| Compound | Case | Method | Remark | Gain in potential energy (at 250.9 fs) [eV] | Gain in potential energy (at 334.2 fs) [eV] |
|---|---|---|---|---|---|
| MgO(100) surface without adsorbates | one impact of a neutral 35 eV Ar atom, incident along the normal, aimed at a point 0.1 Å from the middle of the widest gap between the top atoms, on a line that passes 1.40 Å from O at the top and 1.45 Å from Mg at the top, slab at 0 K, depths below the host's highest atom, negative above it | r2SCAN molecular dynamics | the total energy wasn't well conserved; one trajectory, not a mean | 11.47 | 9.02 |